{"formula": "SrAuAs", "sg": "P63/mmc", "xc": "GGA-PBEsol", "lowest optical phonon at the zone centre (negative if imaginary) [cm⁻¹]": 53.20}
{"formula": "AlAsO4", "sg": "Cmmm", "xc": "GGA-PBEsol", "lowest optical phonon at the zone centre (negative if imaginary) [cm⁻¹]": 167.7, "mean electronic relative permittivity": 4.105, "long-wavelength refractive index (mean over directions)": 2.026, "experimental value": "AlAsO4 (trigonal, P3121): refractive index 1.596 (at 589.6 nm)"}
{"formula": "rubidium sodium silver oxide (RbNa2AgO2)", "sg": "Pnnm", "xc": "GGA-PBEsol", "lowest optical phonon at the zone centre (negative if imaginary) [cm⁻¹]": 42.92, "mean electronic relative permittivity": 3.706, "long-wavelength refractive index (mean over directions)": 1.925}
{"formula": "Mg3STe2", "sg": "P-3m1", "case": "+1% biaxial strain in the (10-10) plane", "xc": "HSE06 hybrid DFT", "lowest optical phonon at the zone centre (negative if imaginary) [cm⁻¹]": 62.30}
{"formula": "SiGe", "sg": "P3m1", "case": "+4.5% biaxial strain in the (0001) plane", "xc": "GFN1-xTB (tight binding)", "lowest optical phonon at the zone centre (negative if imaginary) [cm⁻¹]": 49.45}
{"formula": "scandium niobium sulfide (ScNbS4)", "sg": "C2/m", "xc": "GGA-PBEsol", "lowest optical phonon at the zone centre (negative if imaginary) [cm⁻¹]": -96.51}
{"formula": "francium cadmium hydride (Fr2CdH4)", "sg": "I4/mmm", "case": "+1.8% shear strain between [001] and [110]", "xc": "HISS", "lowest optical phonon at the zone centre (negative if imaginary) [cm⁻¹]": -205.0}
{"formula": "LaAu4Sn intermetallic", "sg": "P6/mmm", "xc": "HSE06 hybrid DFT", "lowest optical phonon at the zone centre (negative if imaginary) [cm⁻¹]": 31.61}
{"formula": "InAlBP3", "sg": "Pmn21", "xc": "PET-OMAD-S (machine-learned potential)", "lowest optical phonon at the zone centre (negative if imaginary) [cm⁻¹]": 61.30, "mean lattice thermal conductivity at 300 K [W/(m K)]": 18.79, "mean lattice thermal conductivity at 300 K with a single isotope of each element [W/(m K)]": 18.91}
{"formula": "HfAl7 intermetallic", "sg": "Fm-3m", "xc": "GGA-PBEsol", "lowest optical phonon at the zone centre (negative if imaginary) [cm⁻¹]": 88.06, "electron-phonon coupling constant λ": 0.586, "electrons' mean free path at 300 K [nm]": 6.987}
{"formula": "ZnCd3O4", "sg": "Pmmm", "xc": "MACE-MPA-0 (machine-learned potential)", "lowest optical phonon at the zone centre (negative if imaginary) [cm⁻¹]": -106.1}
{"formula": "magnesium gallium lead nitride (MgGa2PbN4)", "sg": "I-42m", "case": "on the lattice of MgGa2SnN4", "xc": "GGA-PBEsol", "lowest optical phonon at the zone centre (negative if imaginary) [cm⁻¹]": 134.9}
{"formula": "lutetium tantalum sulfide (LuTaS4)", "sg": "C2/c", "case": "+1.5% uniaxial strain along [001], other dimensions held", "xc": "PET-MAD-S 1.6 (machine-learned potential)", "lowest optical phonon at the zone centre (negative if imaginary) [cm⁻¹]": 67.72}
{"formula": "PdNiSi2", "sg": "Pmm2", "xc": "GGA-PBEsol", "lowest optical phonon at the zone centre (negative if imaginary) [cm⁻¹]": 151.4, "electron-phonon coupling constant λ": 0.322, "electrons' mean free path at 300 K [nm]": 11.32}
{"formula": "La6Sb3Se2S", "sg": "C2/m", "case": "-3% uniaxial strain along [010]", "xc": "GGA-PBEsol", "lowest optical phonon at the zone centre (negative if imaginary) [cm⁻¹]": 59.04}
{"formula": "YZrPd2Sb2", "sg": "P-3m1", "xc": "GGA-PBEsol", "lowest optical phonon at the zone centre (negative if imaginary) [cm⁻¹]": -39.49}
{"formula": "titanium palladium sulfide (TiPdS2)", "sg": "P-6m2", "xc": "GGA-PBEsol", "lowest optical phonon at the zone centre (negative if imaginary) [cm⁻¹]": 89.39}
{"formula": "BaIn2TeSe3", "sg": "C2", "case": "-2% biaxial strain in the (100) plane", "xc": "r2SCAN meta-GGA", "lowest optical phonon at the zone centre (negative if imaginary) [cm⁻¹]": 32.60, "mean electronic relative permittivity": 6.256, "long-wavelength refractive index (mean over directions)": 2.501}
{"formula": "cobalt silicide (Co2Si)", "sg": "Fm-3m", "xc": "GGA-PBEsol", "lowest optical phonon at the zone centre (negative if imaginary) [cm⁻¹]": 245.1}
{"formula": "rubidium lanthanum indium chloride (RbLaIn2Cl6)", "sg": "R3", "xc": "GGA-PBEsol", "lowest optical phonon at the zone centre (negative if imaginary) [cm⁻¹]": 42.12, "mean electronic relative permittivity": 3.319, "long-wavelength refractive index (mean over directions)": 1.822, "birefringence (extraordinary less ordinary index)": -0.031}
{"formula": "BaHSBr", "sg": "P6_3mc", "xc": "r2SCAN meta-GGA", "lowest optical phonon at the zone centre (negative if imaginary) [cm⁻¹]": 38.98, "mean electronic relative permittivity": 3.086, "long-wavelength refractive index (mean over directions)": 1.757, "birefringence (extraordinary less ordinary index)": -0.072}
{"formula": "BaSrCaFeO5", "sg": "Imm2", "case": "at 4 GPa", "xc": "PET-OMat-S (machine-learned potential)", "lowest optical phonon at the zone centre (negative if imaginary) [cm⁻¹]": 84.88}
{"formula": "AgGa3", "sg": "P4/mmm", "xc": "GGA-PBEsol", "lowest optical phonon at the zone centre (negative if imaginary) [cm⁻¹]": 52.83}
{"formula": "Zr2Ga intermetallic", "sg": "P6_3/mmc", "xc": "vdW-DF-C09", "lowest optical phonon at the zone centre (negative if imaginary) [cm⁻¹]": 99.49}
{"formula": "sodium magnesium lead selenide (Na2MgPbSe4)", "sg": "I-4", "case": "at 1 GPa", "xc": "BEEF-vdW", "lowest optical phonon at the zone centre (negative if imaginary) [cm⁻¹]": 53.83}
{"formula": "AgGaSSe", "sg": "I2_12_12_1", "xc": "r2SCAN meta-GGA", "lowest optical phonon at the zone centre (negative if imaginary) [cm⁻¹]": 14.76}
{"formula": "scandium tin antimonide (Sc2SnSb)", "sg": "R-3m", "xc": "HISS", "lowest optical phonon at the zone centre (negative if imaginary) [cm⁻¹]": 109.2}
{"formula": "Hg2PtCu3 intermetallic", "sg": "P-3m1", "xc": "GGA-PBEsol", "lowest optical phonon at the zone centre (negative if imaginary) [cm⁻¹]": 60.64}
{"formula": "NbPt2Zn3 intermetallic", "sg": "P4/mmm", "xc": "PET-OMat-S (machine-learned potential)", "lowest optical phonon at the zone centre (negative if imaginary) [cm⁻¹]": 60.52}
{"formula": "GeSi3", "sg": "P2/m", "xc": "PET-OMat-S (machine-learned potential)", "lowest optical phonon at the zone centre (negative if imaginary) [cm⁻¹]": 77.52}
{"formula": "A15 Ta3Au", "sg": "Pm-3n", "case": "+1% uniaxial strain along [001]", "xc": "HSE06 hybrid DFT", "lowest optical phonon at the zone centre (negative if imaginary) [cm⁻¹]": 73.98}
{"formula": "BaSrH3I", "sg": "C2/m", "xc": "r2SCAN meta-GGA", "lowest optical phonon at the zone centre (negative if imaginary) [cm⁻¹]": 54.57, "mean electronic relative permittivity": 4.192, "long-wavelength refractive index (mean over directions)": 2.047}